{"compound": "gaseous RhF(NH2)", "system": "name: amidofluororhodium", "method": "r2SCAN-D4//ωB97X-D3(BJ)", "remark": "a ground state's spin is unsure", "electronic energy difference E(doublet) − E(quartet) [eV]": 0.13}
{"compound": "adsorbate-free W(110)", "system": "C atom (in C3H7Si; bonded to 2 H and 2 C) of reacted Si(nPr)Cl3 (split into C3H7Si (on W) and 3 × Cl (on W)), surface coverage 0.88 nm⁻²", "method": "r2SCAN on r2SCAN+rVV10 geometries", "remark": "other products may be lower", "Bader atomic charge q(C) in the electronic ground state [e]": 0.08}
{"compound": "hydroxylated (101) face of α-cristobalite (SiO2) bearing 4.9 Q³ silanols per nm²", "system": "etch step (*O)3Si(CH3) + HCl(g) → (*O)2SiCl(CH3) + *OH (HCl breaking the Si-O back bond), lateral cell size: 1.63 nm²", "method": "HSE06-D3(BJ)//r2SCAN+rVV10 with a CCSD(T) cluster correction", "remark": "r2SCAN+rVV10 missed its lab check on barriers", "barrier height ΔE‡ above the adsorbed pre-reaction complex [eV]": 1.97, "ΔETS vs. isolated reactants [eV]": 1.51, "reverse barrier height [eV]": 1.23}
{"compound": "Hf0.5Zr0.5O2 in the polar orthorhombic Pca2_1 structure with Al replacing 6.25% of the cations and O vacancies on 1.56% (compensating) and 3.12% (uncompensated) of the O sites", "system": "unstressed, disorder represented by a single Hf15Zr15Al2O61 quasirandom cell", "method": "r2SCAN+rVV10", "average AIM (Bader) charge of Al [e]": 2.59, "average AIM (Bader) charge of Hf [e]": 2.68, "average AIM (Bader) charge of Zr [e]": 2.57, "average AIM (Bader) charge of O [e]": -1.38}
{"compound": "otherwise bare Ge(001)-(2×1)", "system": "reaction SiH3* → SiH2* + H* (decomposition of an adsorbed fragment; the group's H moves to a surface Ge atom that is bonded to its site, and its Si atom bonds to a surface Ge atom that is bonded to its site) at neighbouring atoms of two dimers in one row (Ge-SiH3 and Ge-H), 2.56 nm² simulation cell", "method": "r2SCAN+rVV10", "remark": "a state with two lone dangling bonds may have a lower, spin-polarized form", "length of the newly formed H-Ge bond in the product [Å]": 1.55, "length of the newly formed Si-Ge bond in the product [Å]": 2.39}
{"compound": "gaseous (SiH2O)3", "system": "name: cyclotrisiloxane", "method": "binary-encounter-Bethe (BEB) theory on Hartree-Fock orbitals with an ωB97M-V threshold", "remark": "not checked against measurements", "electron collisional ionisation rate coefficient in a Maxwellian plasma with kT_e = 2 eV [m³/s]": 1.4e-16, "electron collisional ionisation rate coefficient in a Maxwellian plasma with kT_e = 3 eV [m³/s]": 1.5e-15, "electron collisional ionisation rate coefficient in a Maxwellian plasma with kT_e = 5 eV [m³/s]": 1.2e-14, "electron collisional ionisation rate coefficient in a Maxwellian plasma with kT_e = 10 eV [m³/s]": 7.7e-14}
{"compound": "gas-phase dissociative electron attachment e⁻ + GeMeCl3 → GeCl3 + CH3⁻", "method": "B2GP-PLYP-D3(BJ)//ωB97X-D3(BJ)", "remark": "not checked against measurements", "0 K thermochemical threshold energy [eV]": 3.38}
{"compound": "H interstitial in amorphous Ga-Zn-O (Ga:Zn = 1:5)", "system": "q = +1, hydroxyl site: O coordinated by Ga (1.90 Å), Zn (2.19 Å), Zn (2.41 Å), next O 1.76 Å away from H", "method": "r2SCAN", "remark": "a learned potential made the glass; this method's wavenumbers just missed their lab check", "harmonic O–H bond-stretching wavenumber [1/cm]": 3226, "bond length d(O-H) [Å]": 0.991, "Bader atomic charge of H [e]": 0.62}
{"compound": "Sc–Pd pair (neutral atoms, isolated)", "system": "lowest state found, a positive value means Pd is the positive end of the dipole", "method": "scalar-relativistic r2SCAN", "dipole moment function μ(R) at R = 0.6 Å [D]": -3.88, "dipole moment function μ(R) at R = 0.7 Å [D]": -2.44, "dipole moment function μ(R) at R = 0.8 Å [D]": -2.49, "dipole moment function μ(R) at R = 0.9 Å [D]": -3.15, "dipole moment function μ(R) at R = 1 Å [D]": -3.86, "dipole moment function μ(R) at R = 1.1 Å [D]": -4.31}
{"compound": "single W atom on freestanding 1H-phase MoTe2 monolayer with two Te vacancies on opposite faces at nearest sites", "method": "r2SCAN+rVV10", "remark": "this method missed its lab check; the top is a crossing of two electronic states", "energy of the transition state for crossing the sheet, with the free atom as zero [eV]": -5.11, "energy at the through-sheet saddle point with respect to bulk tungsten [eV]": 3.24, "energy of the penetration transition state referenced to the adatom on the pristine sheet [eV]": -3.47}
{"compound": "splitting of the silicon model compound Si(SiH3)2(OH)-SiH3 at the Si-Si bond by HF in water", "system": "associative attack at 1 molar etchant, with 6 more water molecules included explicitly", "method": "B3LYP-D4/C-PCM", "remark": "this method missed its lab check", "ΔG(lower → upper point) at T = 25 °C using the barrier-determining pair from ωB97M-V [kJ/mol]": 114.3}
{"compound": "H-transfer step from adsorbed BHCl2 to the Ru(0001) surface, BHCl2* → BCl2* + H*", "method": "harmonic transition-state theory on RPBE//rev-vdW-DF2", "log10 of the forward rate constant in s⁻¹ at 200 °C": 12.2, "log10 of the forward rate constant in s⁻¹ at 300 °C": 12.5, "log10 of the forward rate constant in s⁻¹ at 400 °C": 12.7, "log10 of the backward rate constant in site⁻¹ s⁻¹ at 300 °C and unit coverages": 12.2, "log10 of the reactive uptake coefficient per gas-surface collision at T = 300 °C": 0.0}
{"compound": "gas-phase reaction TiCp(OiPr)3 → TiCpH(OiPr)2 + Me2CO", "method": "transition-state theory on ωB97M(2)//PBE0-D3(BJ)", "remark": "not checked against measurements", "log10 k∞ (s⁻¹) at 200 °C": -10.2, "log10 k∞ (s⁻¹) at 300 °C": -6.1, "log10 k∞ (s⁻¹) at 400 °C": -3.3}
{"compound": "adsorbate-free Ir(111)", "system": "Zr atom (bonded to 4 Cl, and to 2 Ir of the surface) of intact adsorbed ZrCl4, surface coverage 0.98 nm⁻²", "method": "r2SCAN on r2SCAN+rVV10 geometries", "Bader atomic charge q(Zr) in the electronic ground state [e]": 2.13, "Bader charge of Zr with the core hole (hole charge included) [e]": 1.87, "adsorbate Bader electron gain in the core-hole state (overstates charge transfer)": 1.05}
{"compound": "Al2O3/As-terminated In0.5Ga0.5As(001)", "system": "Al atom (bonded to 3 O at 1.81 to 1.85 Å and 1 As at 2.43 Å; 1.1 Å into the amorphous Al2O3 from the interface) in a stack", "method": "HSE06", "remark": "one small model of the interface; the alloy is an ordered stand-in", "IAO partial charge on Al in the ground state [e]": 1.09}
{"compound": "single F-for-O substitution in amorphous-phase InGaZnO4", "system": "O site, d(O–Ga) = 1.83, 1.85 Å and d(O–Zn) = 1.96 Å in the pristine structure, EF = E_CBM, chemical potentials from ½F2 and ½O2", "method": "HISS", "remark": "a learned potential made the glass; not checked against measurements; one site in one model", "E_f (q = +1) [eV]": 0.16}
{"compound": "Sn segregated at the Σ9 (114)[1-10] symmetric tilt grain boundary in bcc Mo", "system": "1 solute atom per 0.84 nm²", "method": "r2SCAN", "remark": "not checked against measurements", "solute segregation energy at the fracture surface, lowest-energy site of both surfaces, relative to a substitutional site in bulk Mo (negative means attraction to the surface) [eV]": -2.96}
{"compound": "wurtzite AlN", "space_group": "P63mc", "system": "P on Al's site, charge -2, atom: N with 1 P at 1.85 Å and 3 Al at 1.85 to 1.90 Å, 1.8 Å from the defect", "method": "r2SCAN ΔSCF", "remark": "such values missed their lab check", "N 1s XPS chemical shift relative to the defect-free host [eV]": -0.72, "N 1s initial-state CLS vs. defect-free bulk [eV]": -0.39, "final-state relaxation contribution to the N 1s BE shift from the perfect-lattice value [eV]": -0.33}
{"compound": "Y–I pair (neutral atoms, isolated)", "system": "lowest-energy spin-unrestricted solution found", "method": "scalar-relativistic ωB97M-V", "remark": "unlike r2SCAN's", "net number of unpaired spins at a separation of 1.5 Å": 2, "net number of unpaired spins at a separation of 1.6 Å": 0.00}
{"compound": "gas-phase dissociative electron attachment e⁻ + Ir(C5Me5)(CO)2 → Ir(CO)2⁻ + C5Me5", "method": "PBE0-D3(BJ)//ωB97X-D3(BJ)", "remark": "not checked against measurements", "0 K thermochemical threshold energy [eV]": 2.10}
{"compound": "gas-phase reaction InCl2(NCO) → InCl2 + NCO", "method": "PBE0-D3(BJ)", "In-N bond length to the leaving ligand in the reactant [Å]": 2.006, "total Mayer-Wiberg bond order to the leaving ligand": 0.73, "reciprocal of the compliance constant of the bond that breaks [N/m]": 264, "q_Bader(LG), reactant (LG = leaving group) [e]": -0.61, "electronic dissociation energy with fragments kept at their geometries in the reactant [kJ/mol]": 345}
{"compound": "(11-24)-oriented Co surface", "space_group": "P6_3/mmc", "system": "unreconstructed (0001) vicinal", "method": "LDA on rescaled PBEsol geometries", "remark": "not checked against measurements", "surface energy per unit area [J m-2]": 3.4, "lab value": "Co (phase not stated): mean surface energy 2.282 J/m² (high temperature, printed temperature unit doubtful)"}
{"compound": "rutile TiO2 with 2 Ti replaced by Y and 1 oxygen vacancy in a supercell of 8 formula units", "system": "(110) epilayer, -2% biaxial strain, most stable atomic arrangement identified, sp. gr. Cm, ideal rutile crystal axes chosen so that a ≤ b", "method": "PBEsol", "remark": "not checked against measurements; for one orientation of the dopants; its symmetry isn't settled", "a [Å]": 4.783, "b [Å]": 4.801, "c-axis lattice constant [Å]": 3.064, "cell volume per formula unit [Å^3]": 34.74, "largest departure of a unit-cell angle from 90° [deg]": 9.1}
{"compound": "wurtzite-type GaN with zinc substituted on 8.33% and zirconium on 8.33% of the cation sites", "system": "unstressed, disorder represented by a single Ga40Zn4Zr4N48 quasirandom cell", "method": "r2SCAN+rVV10", "remark": "not checked against measurements", "c-axis longitudinal acoustic velocity with piezoelectric stiffening [km/s]": 7.58}